{"formula": "Cs2TlInO4", "sg": "P2/m", "xc": "DFT-PBEsol", "remark": "doubtful", "hole effective mass (harmonic mean over directions) [m_0]": 1.056}
{"formula": "Ga3SbN3As", "sg": "P3m1", "xc": "DFT-PBEsol", "atomic volume [Å³/atom]": 14.5}